DFT results

- Pt6Si5 (space group P21/m), (001) surface, ending in Pt over PtSi: r2SCAN Pt surface-atom displacement along the outward normal, referenced to the slab center -0.22 Å